Calculated properties

Calculations on Sr2BiSbO4BrCl (space group Pm) (at 8 GPa) with TPSS yield a volume of 19.2 Å³ per atom.

With GGA-PBEsol, we obtain for ZnHg2SSe2 (space group P3m1) a volume of 20.6 Å³ per atom.

With GGA-PBEsol, we obtain for TlAuSe (space group Cmcm) a volume of 27.8 Å³ per atom.

With GGA-PBEsol, we obtain for Pb4SSeTe2 (space group Pmmm) a volume of 30.5 Å³ per atom.